DFT results

We ran r²SCAN on La6RuPdPt2 (No. 146) and found that its theoretical E_gap with SO coupling is 0.00 eV.

We ran r²SCAN on YHg2 (No. 191) and found that its theoretical E_gap with SO coupling is 0.00 eV.